Compound & Symmetry & System & Functional & Result \\
\hline
LaYTa2O8 & P2 & +1.2% biaxial strain in the (001) plane & PBEsol & energy difference ΔE with respect to the unstrained lattice 2.698 meV/atom; mean in-plane stress σ_∥ (positive = tensile) 2.745 GPa \\
RbScTe2 & R-3m & +1% uniaxial strain along [1-100] & LDA & energy difference ΔE with respect to the unstrained lattice 0.430 meV/atom; longitudinal stress in uniaxial tension (+) or compression (−) 0.469 GPa \\